DFT results

- tungsten impurity at the CSL Σ3 (111)[1-10] symmetric tilt boundary in face-centred cubic rhodium, solute concentration at the boundary of 1 atom/0.75 nm²: DFT (r2SCAN) (remark: this method missed its lab check) segregation energy from a substitutional site in bulk Rh (negative if bound) (most stable site) -0.06 eV